DFT results

acetic acid adsorbed on Ru(0001), with a quarter layer of O in hcp hollows (2×2), coverage 0.99 per nm², intact by rev-vdW-DF2 => shortest O_ads–Ru_surf bond distance 2.13 Å